[rev-vdW-DF2] pristine Al(111), band of the Ru-C stretch of C bonded to O and Ru (mixed with the skeletal bend at C bonded to three C and Ru; skeletal bend at Ru bonded to three Al and six C; one mode per cell) at the reacting site after the step Ru(dmbd)(CO)3 → Ru(dmbd)(CO)2* + CO* (dmbd = 2,3-dimethylbutadiene), 1.1 nm² cell (remark: not checked against measurements; the product may have lower forms): IR intensity per cell with the field normal to the surface = 0.4 km/mol